Within HSE06, Sb on In's site beside a vacancy of Se in free-standing monolayer InSe is found to have a most stable charge with Fermi level in mid gap of 0.00 e, a highest stable charge of 2 e and a lowest stable charge of -1 e.
Within r2SCAN, a Hf vacancy defect (v(Hf)) in monoclinic HfZrO₄ [Pc] (an ordered alloy, in its lowest form at each charge) (remark: not checked against measurements) is found to have a relaxation volume (charge -2, Fermi level at the valence band top) of 5.4 Å³, a relaxation volume (charge -2, Fermi level at the conduction band bottom) of 1.2 Å³, a slope of the formation energy with tensile biaxial strain in the (001) plane (charge -2, Fermi level at the valence band top) of 22 meV/% and a slope of the formation energy with tensile strain under uniaxial stress along [100] (charge -2, Fermi level at the valence band top) of 87 meV/%.
Within r2SCAN+rVV10, wurtzite GaN doped with 33.3% Lu on the cation sites ((0001) film at -1% biaxial strain, one quasi-random Ga32Lu16N48 cell) is found to have a mean Born effective charge of Ga (perpendicular to c) of 2.70 e, a mean Born effective charge of Ga (along c) of 2.80 e, a mean Born effective charge of Lu (perpendicular to c) of 2.85 e, a mean Born effective charge of Lu (along c) of 3.12 e, a mean Born effective charge of N (perpendicular to c) of -2.75 e and a mean Born effective charge of N (along c) of -2.91 e.
Within B2GP-PLYP-D3(BJ)//ωB97X-D3(BJ), gaseous MoCl4(NCMe)2 (name: bis(acetonitrile)tetrachloromolybdenum) (remark: not checked against measurements) is found to have a vertical ionization energy of 7.54 eV, an adiabatic ionization energy of 7.12 eV, a vertical electron affinity of 2.15 eV, an adiabatic electron affinity of 2.47 eV and an anion vertical detachment energy of 2.69 eV.
the asymmetric 19.1° tilt grain boundary about [0001], (2 -3 1 0)/(1 -1 0 0) in hcp Ru was studied in PBEsol + Landauer transport (remark: the same calculation in r2SCAN missed its lab check), where its specific resistance equals 0.681 fΩ m², its mean electron reflection probability (incident from the (2 -3 1 0) grain) equals 49.9 %, its mean electron reflection probability (incident from the (1 -1 0 0) grain) equals 48.4 % and its Landauer conductance per area equals 0.7213 ×10¹⁵ S/m².
The reaction Hf(NEtMe)4 → Hf(NEtMe)3* + NEtMe* (dissociative adsorption) on bare α-quartz SiO2(0001), closed by siloxane bridges (1.44 nm² cell) was studied in RPBE//r2SCAN+rVV10 (remark: r2SCAN+rVV10 missed its lab check on barriers; may be largely strain), where its activation barrier (from the adsorbed state) equals 4.13 eV, its transition-state energy (relative to the separated reactants) equals 4.68 eV, its reverse barrier equals 0.14 eV and its overall barrier (largest rise from any state to a later one) equals 4.68 eV.
Within r2SCAN ΔSCF on r2SCAN+rVV10 geometries, a surface Mo atom (bonded to H and 10 Mo, and to S of the adsorbate; 0.1 Å above the adsorbate-free surface's top heavy atom) beside reacted BuSH (split into C4H9S (on Mo) and H (on Mo)) on bare Mo(110) (coverage 0.89 per nm²) (remark: its lab check passed, but had no case like this; other products may be lower) is found to have a core-level Mo 3d5/2 binding energy (from the Fermi level, calibrated to one measured line) of 227.82 eV, a core-level Mo 3d5/2 binding-energy shift (relative to the substrate's own line) of -0.08 eV, an initial-state part of the Mo 3d5/2 shift (relative to the substrate's own line) of -0.01 eV and a final-state (screening) part of the Mo 3d5/2 shift (relative to the substrate's own line) of -0.07 eV.
Within HSE06 at r2SCAN's lattice, the Mg–O complex (Mg(C)–O(C)) in cubic diamond (C) (charge -1, Cs symmetry) is found to have a mean distance from O to 2 C neighbours (for the defect's O) of 1.417 Å.
An Y dopant on an Al site (Y(Al)) in sapphire (Al₂O₃) (neutral, 1e20 defects/cm³, averaged over directions) was studied in HSE06 (partly with r2SCAN force constants) + T-matrix and Boltzmann transport (remark: the same calculation in r2SCAN missed its lab check), where its reduction of the lattice thermal conductivity at 300 K equals 28 % and its added thermal resistivity at 300 K equals 10 m K/kW.
Within r2SCAN, an Al vacancy defect (v(Al)) in tetragonal Os₂Al₃ [I4/mmm] (the 4e Al site) is found to have a relaxation volume (245-site supercell) of -6.5 Å³ and a distance from the vacant site to the nearest Os atom of 2.48 Å.
The reaction Ru(tmm)(CO)3 → Ru(tmm)(CO)2* + CO* (Ru(tmm)(CO)3 = tricarbonyl(trimethylenemethane)ruthenium) at a full inhibitor layer of methanethiol (bound by MeSH → CH3S* + ½ H2; 6.1 per nm²), less one molecule per cell, on bare Cu(111) (1.48 nm² cell, gas at 10 Pa) was studied in transition-state theory on rev-vdW-DF2//r2SCAN+rVV10 (remark: not checked against measurements; a spectator ligand has slipped on or left its metal; an unconfirmed saddle; the inhibitors move aside, over an unknown barrier; the product can fall back, so it assumes a further step that takes 1 s; the top may be a constrained point on the way into the layer; with estimated vibrations), where its log10 of the net rate per site in s⁻¹, ignoring competing reactions (150 °C) equals -25.7, its log10 of the net rate per site in s⁻¹, ignoring competing reactions (250 °C) equals -23.3 and its log10 of the net rate per site in s⁻¹, ignoring competing reactions (350 °C) equals -21.7.
an O vacancy near the interface of orthorhombic Hf₀.₅Zr₀.₅O₂(100) on amorphous SiO₂ (3.0 Å into the orthorhombic Hf0.5Zr0.5O2 from interface 1, total charge +1, reaction: H in the O vacancy → the vacancy + H on a nearby anion) was studied in r2SCAN + harmonic transition-state theory (remark: one path at one site in one model; only H's modes are counted; no tunnelling; not checked against measurements), where its kinetic isotope effect on the forward rate, hydrogen over deuterium (at 125 °C) equals 0.6, its kinetic isotope effect on the forward rate, hydrogen over deuterium (at 400 °C) equals 0.9, its kinetic isotope effect on the reverse rate, hydrogen over deuterium (at 125 °C) equals 1.8 and its kinetic isotope effect on the reverse rate, hydrogen over deuterium (at 400 °C) equals 1.6.
Within HSE06 ΔSCF on r2SCAN geometries, an O atom (neighbours Ga at 1.83 Å (which has 4 O), Ga at 1.90 Å (4 O), Ga at 2.06 Å (5 O); 2.39 Å from the defect) at an O vacancy holding one H (charge +1; as H on metal; the missing O was bonded to 4 Ga; nearest metals Ga at 1.8 Å, Ga at 2.1 Å, Ga at 2.2 Å, Ga at 2.3 Å and Ga at 3.4 Å) in am-Ga₂O₃ (remark: not checked against measurements; a learned potential made the glass; without the cell's charged background, about 0.2 eV higher per unit of positive charge) is found to have a core-level O 1s binding-energy shift (relative to its element's mean in the defect-free film) of 0.38 eV.
Within ωB97M-V//ωB97X-D3(BJ), gaseous ScCl(OEt) (name: chloro(ethoxo)scandium) (remark: not checked against measurements) is found to have an adiabatic ionization energy of 6.28 eV.
Within ωB97M-V//r2SCAN+rVV10, the reaction O-H* + HfCp(NMe2)3 → O-Hf(C5H5)(NMe2)2* + HNMe2 (HfCp(NMe2)3 = (cyclopentadienyl)tris(dimethylamido)hafnium) at a full inhibitor layer of aniline (bound by aniline + OH* → C6H6N* + H2O; 4.2 per nm²) on amorphous HfO₂ with 6.7 OH per 100 Å² of surface (1.19 nm² cell) (remark: not checked against measurements; a surface atom is drawn up, over an unknown barrier; one patch of a glass that a learned potential made) is found to have a reaction energy (from the separated reactants to the separated products) of 0.86 eV.
Within r2SCAN-D4//ωB97X-D3(BJ), the pre-reaction complex of the gas-phase reaction CH₃CH₂OH + Si(OH)(OSiH₃)₃ → H₂O + Si(OSiH₃)₃(OCH₂CH₃) (singlet; second reactant: a molecular model of a lone silanol; surface modeled: silica) (remark: not checked against measurements) is found to have an enthalpy at 298 K relative to the separated reactants of -36.9 kJ/mol.
Within rev-vdW-DF2, a 4-atom Rh nanocluster on β-Si₃N₄(101̄0) whose surface holds 4.5 NH₂ and 4.5 NH per nm² (lowest form found, unreacted with the surface) (remark: the same calculation in r2SCAN+rVV10 missed its lab check; an atom lies within the surface; may include a change of the surface itself) is found to have a binding energy per atom against isolated adatoms (positive if bound) of 1.39 eV and an energy to detach one atom as an isolated adatom of 2.70 eV.
The reaction Al-O + NH3 → Al-NH2 + H-O of one molecule with one Al-O bond in Zr₂Al₂O₇ in non-crystalline form (at one 1.79 Å bond picked for a low product, with the attacked Al bonded to 4 O, and the leaving O to 2 Al and 1 Zr at angles of 112° and 135° to the bond) was studied in rev-vdW-DF2 on r2SCAN+rVV10 geometries (remark: the same calculation in r2SCAN+rVV10 missed its lab check on reaction energies; a learned potential made the glass; other bonds change too; the search is unsure in glasses with a metal; the attacked bond doesn't fully break), where its reaction energy (from the free gas and the empty glass, negative if favourable) equals 0.40 eV.
the elementary step RhCl(PF₃)₂* + B* → Rh(PF₃)₂* + BCl* on Rh(211) was studied in harmonic transition-state theory on rev-vdW-DF2 (remark: this method missed its lab check on barriers; the barrier may be far too high, as the path may not begin at the reactant's lowest pose; the path may not begin at the reactant's pose), where its log10 of the backward rate constant in s⁻¹ (300 °C, per site at unit coverages) equals -0.5.
Within RPBE//r2SCAN+rVV10, the reaction CH3* → CH2* + H* (decomposition of an adsorbed fragment; the group's H moves to a surface N atom that is three or more bonds from its site, and its C atom bonds to a surface Ga atom that is two bonds from its site) at two bonded surface atoms (Ga-CH3 and N-H) on otherwise uncovered (112̄0) surface of GaN (1.14 nm² cell) (remark: r2SCAN+rVV10 missed its lab check on barriers; a structure isn't fully relaxed) is found to have an activation barrier of 2.18 eV and a reverse barrier of 0.61 eV.
Br on N's site in wurtzite AlN [P63mc] (charge +2) was studied in HSE06, where its distance from Br to Al (the 3 nearest Al) equals 2.33 Å, its stretching force constant between Br and Al (the 3 nearest Al) equals 7.4 eV/Å², its distance from Br to Al (the 4th nearest Al) equals 2.49 Å and its stretching force constant between Br and Al (the 4th nearest Al) equals 3.1 eV/Å².
Within HSE06 on r2SCAN geometries, an O atom (bonded to 3 In and 1 Ga; 3.67 Å from the defect) at an O vacancy holding one H (charge +1; as H on metal; the missing O was bonded to 3 In and 1 Ga; nearest metals Ga at 1.9 Å, In at 2.5 Å, In at 2.5 Å, In at 2.6 Å and Ga at 3.3 Å) in low-density a-InGaZnO₄ (ρ = 5.53 g/cm³) (remark: such values missed their lab check; a learned potential made the glass) is found to have a quadrupole coupling C_Q of ¹⁷O of 1.57 MHz.
Within RPBE on r2SCAN+rVV10 geometries, Nb adatom on free-standing 1H-MoS₂ monolayer with a θ = 21.8° 5-7 tilt GB featuring Mo-Mo bonds (remark: the same calculation in r2SCAN+rVV10 missed its lab check) is found to have a binding energy (at its deepest site, against the free atom, positive if bound) of 5.82 eV, an energy relative to the free atom (at the transition state for passing through) of -4.58 eV, an energy relative to an adatom on the pristine sheet (at its deepest site) of -3.66 eV and an energy relative to an adatom on the pristine sheet (at the transition state for passing through) of -2.42 eV.
Within r2SCAN+rVV10, the reaction Si2H6(g) → SiH3* + SiH3* (dissociative adsorption; SiH3 goes to the Si adatom and SiH3 to the Si rest atom) at an adatom and the nearest rest atom (bare Si and bare Si) on clean Si(111)-(2×2) with adatoms (1.54 nm² cell) (remark: not checked against measurements) is found to have an adsorption energy before reaction (negative if bound) of -0.36 eV and a reaction energy (from the separated reactants to the product) of -2.16 eV.